diamond cubic Si (space group Fd-3m), Mn on Si's site, charge -2, spin 5/2, about Td symmetry, nucleus: Si with 3 Si at 2.33 Å and 1 Mn at 2.43 Å, 2.43 Å from the atom with the most spin, mean of 4 alike | PBEsol on HSE06 geometries (remark: the isotropic part lacks core polarization) | isotropic HFCC of ²⁹Si 17.6 MHz | A_dip(²⁹Si) (A∥ = A_iso + 2A_dip) -0.52 MHz
β-silicon nitride (space group #176), Pt_Si center, charge +1, spin 1/2, about Cs symmetry, nucleus: Pt with 4 N at 1.84 to 2.00 Å, part of the defect and with the most spin | PBEsol on HSE06 geometries (remark: transition-metal guests' couplings missed their lab check; the orbital term is left out, and may be large) | anisotropic ¹⁹⁵Pt hyperfine coupling constant b (A∥ = a + 2b) 167 MHz
HF/γ-TiAl(110) (Al-terminated) | detailed balance with unit sticking on RPBE//rev-vdW-DF2 (remark: the same calculation in rev-vdW-DF2 missed its lab check on binding energies; some starts fell apart, so it may be short-lived) | log₁₀ of the desorption rate coefficient in s⁻¹ at 200 °C 12.4 | log₁₀ of the desorption rate coefficient in s⁻¹ at 300 °C 12.5 | log₁₀ of the desorption rate coefficient in s⁻¹ at 400 °C 12.6
NCO⁻ loss from NbF4(NCO)⁻ to form NbF4 in the gas phase | ωB97M-V//ωB97X-D3(BJ) (remark: not checked against measurements) | 0 K dissociation energy 2.70 eV
tantalum nitride (space group #187), substrate-free layer, 1.27 nm thick, parallel to the (10-10) plane, asymmetric slab of 10 atomic layers, Ta-terminated top surface, T = 300 K, transport along [1-210] | PBEsol on rescaled r2SCAN geometries (remark: not checked against measurements; a slightly lower magnetic state may exist) | G_ball/W 8.52 G₀/nm | ballistic conductance per unit area 0.521 ×10¹⁵ S/m² | ballistic conductance per area normalized to the bulk value 11.2 | bulk-normalized conductivity (CRTA, same τ as bulk) 10.7
the gas-phase ligand exchange Ir(acac)(CO)2 + AlI3 → IrI(CO)2 + Al(acac)I2, acac: acetylacetonate | ωB97X-D3(BJ) | first reactant's reacting Ir–O bond length 2.04 Å | Mayer bond order of the reacting Ir-O bond in the first reactant 0.94 | q(Ir) (Hirshfeld, reactant 1) 0.09 e | d(Al–I) of the reacting bond in the second reactant 2.43 Å | Mayer bond order of the reacting Al-I bond in the second reactant 1.29 | Hirshfeld charge at the Al center of the second reactant 0.35 e
Hf0.5Zr0.5O2 in the antipolar orthorhombic phase, space group Pbca (No. 61), εxx = εyy = -3% referred to the polar phase's (111) plane, this phase's own lowest-energy orientation, one SQS realization, Hf16Zr16O64 | r2SCAN+rVV10 (remark: not checked against measurements) | min(apc, bpc, cpc) 4.966 Å | pseudocubic lattice parameter bpc, with apc ≤ bpc ≤ cpc 5.012 Å | longest pseudocubic lattice parameter 5.180 Å
gas-phase ion-pair formation e⁻ + AuMe(CNMe) → Au(CNMe)⁺ + CH3⁻ + e⁻, CNMe: methyl isocyanide | B2GP-PLYP-D3(BJ)//ωB97X-D3(BJ) (remark: not checked against measurements) | 0 K thermochemical threshold energy 9.86 eV
hydroxylated m-ZrO2(-111), bridging OH coverage 4.5 nm⁻², reaction SiMe2(NMe2)2 → SiMe2(NMe2)* + NMe2* (SiMe2(NMe2)2 = bis(dimethylamino)dimethylsilane), simulation cell cross-section 1.33 nm² | r2SCAN+rVV10 (remark: this method missed its lab check on barriers; a lower path may exist) | ΔETS (vs. separated reactants) 0.14 eV
gaseous SiH2FBr, name: bromofluorosilane | ωB97M-V//ωB97X-D3(BJ) | E(cation//cation) − E(cation//neutral) -0.29 eV
amorphous SiO2 with 4.1 OH per nm², etch step (*O)3Si(OH) + HF(g) → (*O)3SiF + H2O(g) (HF replacing OH, with a neighbouring group of the surface as the proton's relay), at a site where one Si atom starts bonded to O at 1.60, O at 1.63, O at 1.64, O at 1.64 Å, 1.45 nm² cell | r2SCAN+rVV10 (remark: one patch of a glass that a learned potential made; one site of one small amorphous model; the surface is metastable, as it has a lower form) | Si-F separation at the saddle point (bond formed in the reaction) 1.77 Å | O-H distance at the transition state (a bond that the reaction forms, shorter of two) 1.05 Å | O-H distance at the transition state (a bond that the reaction forms, longer of two) 1.71 Å | r(F-H) at the TS, bond broken 1.47 Å | r(O-H) at the TS, bond broken 1.01 Å | r(Si-O) at the TS, bond broken 1.72 Å
rutile phase of TiO2, pseudomorphic (001) layer on MoO2, I-4 symmetry | DFT (LDA) (remark: not checked against measurements) | strain energy relative to the unstrained cell 180.1 meV per formula unit | average in-plane stress (tensile positive) 12.0 GPa | biaxial strain (positive = tensile) 5.77 %
isolated neutral Tc–Bi atom pair, head-on approach along the lowest potential curve found, at the stated c.m. energy | scalar-relativistic CCSD(T) (remark: not checked against measurements; lacks spin-orbit coupling, which matters here; less sure, as one determinant describes the pair poorly) | minimum approach distance at an energy of 10 eV 1.797 Å | minimum approach distance at an energy of 30 eV 1.568 Å
ruthenium aluminide (space group #221), Mg_Al center | PBEsol + defect scattering theory (remark: not checked against measurements) | Δρ0/c in the dilute limit 0.359 μΩ cm per at.%
the reaction Si3H8* → SiH3SiH2* + SiH3* on Co/Si-terminated CoSi(100) | rev-vdW-DF2 (remark: it probably has a faster way to split) | stretched Si–Si distance of the dissociating bond in the transition state 3.63 Å | modulus of the imaginary harmonic frequency of the transition structure on a rigid slab 125 cm^-1 | Bader charge on the adsorbate in the transition state (net) 0.16 e | zero-point energy contribution to the forward activation barrier -0.01 eV
the Σ3 (111)[1-10] symmetric tilt grain boundary in fcc Au | DFT-r2SCAN | r_max of interstitial sites (site centre to nearest nucleus) 2.07 Å
amorphous HfO2 with 6.7×10¹⁴ OH/cm², HfCl4 adsorbed on a full inhibitor layer of 3-hexyne (bound by hexyne + H* → C6H11*; 2.5 per nm²), 1.19 nm² supercell, gas pressure 10 Pa | transition-state theory on rev-vdW-DF2//r2SCAN+rVV10 (remark: not checked against measurements; one patch of a glass that a learned potential made; with estimated vibrations) | log10 of the equilibrium fractional coverage by the intact molecule at 250 °C, ignoring reactions -3.5
YPd2O4 (space group #88), cell and coordinates from the r²SCAN meta-GGA | HSE06 + Boltzmann transport with a constant mean free path (remark: the same calculation in r2SCAN missed its lab check; the mean Hall coefficient's sign depends on the scattering that is assumed; so anisotropic that a polycrystal's value can lie far from the mean; numerically unsure, as it hardly conducts in one direction) | ordinary Hall effect (OHE) coefficient in a weak a-axis magnetic field at 295 K (negative for electrons) -1.93 ×10⁻¹⁰ m³/C | RH (ordinary, B → 0, B ∥ c, T = 295 K, negative if electron-like) 0.008 ×10⁻¹⁰ m³/C | ordinary ⟨RH⟩ (295 K, B → 0, orientation average) -1.28 ×10⁻¹⁰ m³/C
(10-10) surface of fluorinated wurtzite-type ZnO, 11.9 F atoms/nm², reaction Zn(en)* + 2 F* → Zn vacancy + ZnF2(en)(g) (en = ethylenediamine) at a top Zn atom (originally bonded to 4 F and 1 O), 1.34 nm^2 surface supercell | HSE06-D3(BJ)//r2SCAN+rVV10 (remark: not checked against measurements; the surface is metastable, as it has a lower form) | energy required for desorption of the etch product 2.90 eV
amorphous Ga-Zn-O (Ga:Zn = 1:5) containing one interstitial O2 molecule, adjacent to a void, where the charge 0 state is a triplet O2 molecule with one O bound to Zn (2.38 Å) and one bound to no metal | HSE06 (relaxed in HSE06) (remark: a learned potential made the glass; not checked against measurements, and a related check on crystals missed; one site in one model; includes a lasting rearrangement of the glass) | effective electron–electron correlation energy U 0.51 eV
single Cu atom inserted into an amorphous SiN:H network with 20 at.% H, charge q = +2, EF − E_VBM = Eg/2, mean of the per-cell minimum-energy sites | DD-PBE0 on r2SCAN geometries (remark: not checked against measurements; the glass is a bond-switching model; the glass settled further in some cells; the guest binds to a flaw of the glass in some cells) | incorporation energy relative to an isolated Cu atom 0.19 eV
clean Si(001)-(2×1) surface, reaction SbH3(g) → SbH2* + H* (dissociative adsorption) at the two atoms of one dimer (bare Ge and bare Ge), periodic surface cell, 2.36 nm² | RPBE//r2SCAN+rVV10 (remark: r2SCAN+rVV10 missed its lab check on barriers; a barrierless path may exist) | Ea (relative to the adsorbed state) 0.66 eV | relative energy of the transition state (zero = separated reactants) 0.35 eV | activation energy of the reverse reaction 1.62 eV
aqueous cleavage of the B-O bond of B(OH)2-OPO(OH)2 (a cluster model of borophosphosilicate glass) by acid hydrolysis with H3O⁺, associative alternative to the lowest reaction path identified, at 1 M etchant with 3 more explicit waters | ωB97M-V/SMD//B3LYP-D4 (remark: this method missed its lab check; probably too high, as the hydronium must stay beside the bond) | Gibbs free energy barrier at 25 °C (largest rise from the reactants or any preceding minimum) 46.1 kJ/mol
clean Mo(110) surface, reaction MoCl5 → MoCl5* (between the inhibitors) at a full inhibitor layer of pivalic acid (bound by tBuCOOH → C5H9O* + O* + ½ H2; 2.6 per nm²), simulation cell cross-section 1.54 nm² | rev-vdW-DF2//r2SCAN+rVV10 (remark: not checked against measurements; the adsorbed precursor is ionized, so this holds only at about one per cell; the top may be a constrained point on the way into the layer) | activation energy Ea referenced to the adsorbed state 0.46 eV